DFT results

ThMo6S8 (R-3); r2SCAN meta-GGA; calculated Kane parameter Ep for the transition across the lowest direct bandgap 0.35 eV
TlAl3As4 (I-42m, no. 121), wavelength: 630, thickness: 600, diameter: 10, bias: 0.5, gap: HSE06, bands: semilocal; AMSET (on r2SCAN's bands); electron drift mobility in the photodiode 327.0 cm2/V·s; photodiode hole mobility μh 123.6 cm2/V·s